DFT results

Nb3Ru5Ni4 (space group No. 47) was studied in MACE-MPA-0 (machine-learned potential), where its Voigt–Reuss–Hill shear modulus equals 101.6 GPa, its VRH-averaged elastic modulus E equals 268.3 GPa, its isotropic Poisson ratio (VRH) equals 0.320, its longitudinal sound velocity vl (polycrystalline) equals 6.137 km/s, its polycrystalline transverse sound velocity equals 3.159 km/s and its Debye temperature (elastic) equals 438.6 K. Within LDA, FeIr6Cu (space group No. 123) (remark: doubtful) is found to have a Voigt–Reuss–Hill shear modulus of 184.6 GPa, a VRH-averaged elastic modulus E of 473.3 GPa, a C11 of 563.6 GPa, a C12 of 262.7 GPa, a C13 of 265.1 GPa and a C33 of 545.6 GPa. Mg2MnN3 (space group No. 2) was studied in PET-OMat-S (machine-learned potential), where its Voigt–Reuss–Hill shear modulus equals 46.41 GPa, its VRH-averaged elastic modulus E equals 116.6 GPa, its isotropic Poisson ratio (VRH) equals 0.257, its longitudinal sound velocity vl (polycrystalline) equals 6.513 km/s, its polycrystalline transverse sound velocity equals 3.727 km/s and its Debye temperature (elastic) equals 537.6 K. Within rVV10, MnGeCl4 (space group No. 12) is found to have a Voigt–Reuss–Hill shear modulus of 11.33 GPa, a VRH-averaged elastic modulus E of 29.38 GPa, a largest on-site spin moment of 4.482 μB and an isotropic Poisson ratio (VRH) of 0.297. WV2Ge2Si4 (space group No. 12) was studied in PET-MAD-S 1.6 (machine-learned potential), where its Voigt–Reuss–Hill shear modulus equals 149.7 GPa, its VRH-averaged elastic modulus E equals 349.4 GPa, its isotropic Poisson ratio (VRH) equals 0.167, its longitudinal sound velocity vl (polycrystalline) equals 7.058 km/s, its polycrystalline transverse sound velocity equals 4.462 km/s and its Debye temperature (elastic) equals 616.4 K. Within PET-OMAD-S (machine-learned potential), SnZn4Te5 (space group No. 166) is found to have a Voigt–Reuss–Hill shear modulus of 25.16 GPa, a VRH-averaged elastic modulus E of 65.76 GPa, a C11 of 88.79 GPa, a C12 of 39.10 GPa, a C13 of 41.57 GPa and a C33 of 88.27 GPa. Ti2CoNiGe2 (space group Pmc21) was studied in PET-OMat-S (machine-learned potential), where its Voigt–Reuss–Hill shear modulus equals 74.09 GPa, its VRH-averaged elastic modulus E equals 191.8 GPa, its isotropic Poisson ratio (VRH) equals 0.295, its longitudinal sound velocity vl (polycrystalline) equals 5.976 km/s, its polycrystalline transverse sound velocity equals 3.225 km/s and its Debye temperature (elastic) equals 445.4 K. Within MACE-MPA-0 (machine-learned potential), V7Ru (space group No. 229) is found to have a Voigt–Reuss–Hill shear modulus of 65.14 GPa, a VRH-averaged elastic modulus E of 176.9 GPa, a C11 of 323.9 GPa, a C12 of 148.6 GPa, a C44 of 53.31 GPa and an isotropic Poisson ratio (VRH) of 0.358. Within PET-OMat-S (machine-learned potential), Rh3Ni5 (space group No. 119) is found to have a Voigt–Reuss–Hill shear modulus of 90.92 GPa, a VRH-averaged elastic modulus E of 236.0 GPa, a C11 of 258.5 GPa, a C12 of 161.1 GPa, a C13 of 157.2 GPa and a C33 of 281.8 GPa. BaAgCuSe2 (space group Cmme) was studied in HSE12+SOC (remark: doubtful: the cell is unstable against strain in DFT), where its Voigt–Reuss–Hill shear modulus equals 17.31 GPa, its VRH-averaged elastic modulus E equals 46.19 GPa, its isotropic Poisson ratio (VRH) equals 0.334, its longitudinal sound velocity vl (polycrystalline) equals 3.326 km/s, its polycrystalline transverse sound velocity equals 1.659 km/s and its Debye temperature (elastic) equals 190.4 K. Within PET-OMat-S (machine-learned potential), Ag2BiGaSe4 (space group C2/m) is found to have a Voigt–Reuss–Hill shear modulus of 22.33 GPa, a VRH-averaged elastic modulus E of 59.52 GPa, an isotropic Poisson ratio (VRH) of 0.333, a longitudinal sound velocity vl (polycrystalline) of 3.487 km/s, a polycrystalline transverse sound velocity of 1.745 km/s and a Debye temperature (elastic) of 205.1 K. RbVN2 (space group No. 227) (on the lattice of CsVN2) was studied in SG4, where its Voigt–Reuss–Hill shear modulus equals 37.26 GPa, its VRH-averaged elastic modulus E equals 99.55 GPa, its C11 equals 131.9 GPa, its C12 equals 85.64 GPa and its C44 equals 51.25 GPa. Within MACE-MPA-0 (machine-learned potential), Y2Pd3ZnSi4 (space group No. 115) is found to have a Voigt–Reuss–Hill shear modulus of 42.05 GPa, a VRH-averaged elastic modulus E of 113.0 GPa, a C11 of 174.4 GPa, a C12 of 72.98 GPa, a C13 of 105.0 GPa and a C33 of 170.0 GPa. NaMg2InSe4 (space group Aem2) was studied in PET-MAD-S 1.6+D3(BJ) (machine-learned potential), where its Voigt–Reuss–Hill shear modulus equals 12.06 GPa, its VRH-averaged elastic modulus E equals 32.91 GPa, its ω_max(Γ) of the simulation cell equals 312.6 cm⁻¹, its E − E(I-42m ordering) equals 17.33 meV/atom, its isotropic Poisson ratio (VRH) equals 0.365 and its longitudinal sound velocity vl (polycrystalline) equals 3.879 km/s. Within PET-OMat-S (machine-learned potential), In3GaAs2Sb2 (space group No. 38) is found to have a Voigt–Reuss–Hill shear modulus of 22.88 GPa, a VRH-averaged elastic modulus E of 58.63 GPa, an isotropic Poisson ratio (VRH) of 0.281, a theoretical Vickers hardness (Hv, empirical model) of 3.455 GPa, a longitudinal sound velocity vl (polycrystalline) of 3.757 km/s and a polycrystalline transverse sound velocity of 2.072 km/s. Sc3Co4Zn (space group No. 166) was studied in PET-OMat-S (machine-learned potential), where its Voigt–Reuss–Hill shear modulus equals 58.22 GPa, its VRH-averaged elastic modulus E equals 150.9 GPa, its C11 equals 203.6 GPa, its C12 equals 87.00 GPa, its C13 equals 80.19 GPa and its C33 equals 205.4 GPa. Within MACE-MPA-0 (machine-learned potential), Ni2Ti3Cu3Al2 (space group Pm) is found to have a Voigt–Reuss–Hill shear modulus of 55.52 GPa, a VRH-averaged elastic modulus E of 145.8 GPa, an isotropic Poisson ratio (VRH) of 0.313, a longitudinal sound velocity vl (polycrystalline) of 5.794 km/s, a polycrystalline transverse sound velocity of 3.023 km/s and a Debye temperature (elastic) of 419.6 K. SrZn7O8 (space group No. 156) was studied in MACE-MPA-0+D3(BJ) (machine-learned potential), where its Voigt–Reuss–Hill shear modulus equals 27.03 GPa, its VRH-averaged elastic modulus E equals 75.40 GPa, its C11 equals 157.5 GPa, its C12 equals 109.3 GPa, its C13 equals 92.76 GPa and its C33 equals 170.3 GPa. Within r²SCAN, B2PSb (space group No. 156) is found to have a Voigt–Reuss–Hill shear modulus of 117.3 GPa, a VRH-averaged elastic modulus E of 269.6 GPa, a C11 of 295.7 GPa, a C12 of 50.80 GPa and a C13 of 25.05 GPa. Within r²SCAN, caesium hexafluoroiridate(IV) (Cs2IrF6) (space group No. 164) is found to have a Voigt–Reuss–Hill shear modulus of 11.25 GPa, a VRH-averaged elastic modulus E of 29.44 GPa, a C11 of 45.86 GPa, a C12 of 22.62 GPa, a C13 of 16.82 GPa and a C33 of 31.79 GPa. Mn2Au4Cu3 (space group No. 12) was studied in PET-OMat-S (machine-learned potential), where its Voigt–Reuss–Hill shear modulus equals 35.66 GPa, its VRH-averaged elastic modulus E equals 97.74 GPa, its isotropic Poisson ratio (VRH) equals 0.370, its longitudinal sound velocity vl (polycrystalline) equals 3.618 km/s, its polycrystalline transverse sound velocity equals 1.641 km/s and its Debye temperature (elastic) equals 222.6 K. Within SevenNet-0 (machine-learned potential), Sc4C (space group No. 64) is found to have a Voigt–Reuss–Hill shear modulus of 21.10 GPa, a VRH-averaged elastic modulus E of 56.93 GPa, an isotropic Poisson ratio (VRH) of 0.349, a longitudinal sound velocity vl (polycrystalline) of 5.429 km/s, a polycrystalline transverse sound velocity of 2.615 km/s and a Debye temperature (elastic) of 319.0 K. Sc2AuAl (space group No. 123) was studied in r²SCAN (remark: doubtful), where its Voigt–Reuss–Hill shear modulus equals 30.24 GPa, its isotropic Poisson ratio (VRH) equals 0.353, its longitudinal sound velocity vl (polycrystalline) equals 4.473 km/s, its polycrystalline transverse sound velocity equals 2.130 km/s and its Debye temperature (elastic) equals 264.8 K. Within SevenNet-l3i5 (machine-learned potential), Mn3Co4Pb (space group No. 123) (remark: doubtful: it relaxed to a cell whose proportions differ from the given one's by over 8%) is found to have a Voigt–Reuss–Hill shear modulus of 54.90 GPa, a VRH-averaged elastic modulus E of 144.3 GPa, a C11 of 198.1 GPa, a C12 of 120.3 GPa, a C13 of 121.6 GPa and a C33 of 121.2 GPa.